Computed values

GaN, layered hexagonal, buckling suppressed by constraint, Cr dopant on 25% of cation sites, stress-free, Ga₃₆Cr₁₂N₄₈ SQS supercell, one configuration / HSE06 on r2SCAN+rVV10 geometries (remark: not checked against measurements; an electronic state is unsure) / highest filled level relative to the wurtzite phase's (aligned at the anions): -0.77 eV / lowest empty level relative to the wurtzite phase's (aligned at the anions): -0.23 eV
sphalerite-type GaN with Mg and Ge occupying 16.7% and 16.7% of the cation sublattice, respectively, stress-free, Ga₃₂Mg₈Ge₈N₄₈ SQS supercell, one configuration / HSE06 on r2SCAN+rVV10 geometries (remark: not checked against measurements) / highest filled level relative to the wurtzite phase's (aligned at the anions): -0.36 eV / lowest empty level relative to the wurtzite phase's (aligned at the anions): -0.04 eV
rocksalt-structured ZnO with substitutional Mn at a cation fraction of 33.3%, stress-free, Zn₃₂Mn₁₆O₄₈ SQS supercell, one configuration / HSE06 on r2SCAN+rVV10 geometries (remark: not checked against measurements; an electronic state is unsure) / highest filled level relative to the wurtzite phase's (aligned at the anions): 0.56 eV / lowest empty level relative to the wurtzite phase's (aligned at the anions): 0.43 eV
rock salt ZnO with Li on 4.17% of the cation sites and B on 4.17% of the cation sites, stress-free, one quasi-random Zn44Li2B2O48 cell / HSE06 on r2SCAN+rVV10 geometries (remark: not checked against measurements) / highest filled level relative to the wurtzite phase's (aligned at the anions): -0.07 eV / lowest empty level relative to the wurtzite phase's (aligned at the anions): 0.24 eV
rock salt ZnO with Ga on 8.33% of the cation sites and compensating vacancies on 4.17% of the cation sites, stress-free, one quasi-random Zn42Ga4O48 cell / HSE06 on r2SCAN+rVV10 geometries (remark: not checked against measurements) / highest filled level relative to the wurtzite phase's (aligned at the anions): -0.29 eV / lowest empty level relative to the wurtzite phase's (aligned at the anions): 0.29 eV
rock salt Zn0.67Mg0.33O with Si on 2.08% of the cation sites and compensating vacancies on 2.08% of the cation sites, stress-free, one quasi-random Zn30Mg16SiO48 cell / HSE06 on r2SCAN+rVV10 geometries (remark: not checked against measurements) / highest filled level relative to the wurtzite phase's (aligned at the anions): -0.18 eV / lowest empty level relative to the wurtzite phase's (aligned at the anions): 0.59 eV
rock salt-type AlN:In,La (4.17% In, 4.17% La, relative to all cations), stress-free, Al₄₄In₂La₂N₄₈ SQS supercell, one configuration / HSE06 on r2SCAN+rVV10 geometries (remark: not checked against measurements) / highest filled level relative to the wurtzite phase's (aligned at the anions): 0.43 eV / lowest empty level relative to the wurtzite phase's (aligned at the anions): 0.92 eV
rock salt-type ZnO:Na,Y (16.7% Na, 16.7% Y, relative to all cations), stress-free, Zn₃₂Na₈Y₈O₄₈ SQS supercell, one configuration / HSE06 on r2SCAN+rVV10 geometries (remark: not checked against measurements) / highest filled level relative to the wurtzite phase's (aligned at the anions): -0.34 eV / lowest empty level relative to the wurtzite phase's (aligned at the anions): 0.36 eV
sphalerite-type AlN with Li and Ti occupying 2.08% and 4.17% of the cation sublattice, respectively, stress-free, Al₄₅Ti₂LiN₄₈ SQS supercell, one configuration / HSE06 on r2SCAN+rVV10 geometries (remark: not checked against measurements) / highest filled level relative to the wurtzite phase's (aligned at the anions): 0.07 eV / lowest empty level relative to the wurtzite phase's (aligned at the anions): -0.92 eV
In-doped layered hexagonal ZnO with charge-compensating cation vacancies (In on 8.33%, vacancies on 4.17% of cation sites), layers held flat, stress-free, Zn₄₂In₄O₄₈ SQS supercell, one configuration / HSE06 on r2SCAN+rVV10 geometries (remark: not checked against measurements) / highest filled level relative to the wurtzite phase's (aligned at the anions): -0.13 eV / lowest empty level relative to the wurtzite phase's (aligned at the anions): 0.06 eV
layered hexagonal ZnO alloyed with Li and Sc (16.7% and 16.7% of the cation sublattice, respectively), flat layers imposed, stress-free, Zn₃₂Li₈Sc₈O₄₈ SQS supercell, one configuration / HSE06 on r2SCAN+rVV10 geometries (remark: not checked against measurements) / highest filled level relative to the wurtzite phase's (aligned at the anions): 0.37 eV / lowest empty level relative to the wurtzite phase's (aligned at the anions): 0.09 eV
rock salt-type Al₀.₆₇Sc₀.₃₃N:Ca,Si (8.33% Ca, 8.33% Si, relative to all cations), stress-free, Al₂₄Sc₁₆Si₄Ca₄N₄₈ SQS supercell, one configuration / HSE06 on r2SCAN+rVV10 geometries (remark: not checked against measurements) / highest filled level relative to the wurtzite phase's (aligned at the anions): 0.96 eV / lowest empty level relative to the wurtzite phase's (aligned at the anions): -0.65 eV
rock salt GaN with Li on 4.17% of the cation sites and Hf on 8.33% of the cation sites, stress-free, one quasi-random Ga42Hf4Li2N48 cell / HSE06 on r2SCAN+rVV10 geometries (remark: not checked against measurements) / highest filled level relative to the wurtzite phase's (aligned at the anions): -0.19 eV / lowest empty level relative to the wurtzite phase's (aligned at the anions): -0.70 eV